{"formula": "trigonal YOF", "case": "Si substituting for F", "xc": "DD-RSH-CAM", "remark": "this charge state isn't settled", "Si off-site displacement, q = -5 [Å]": 0.81}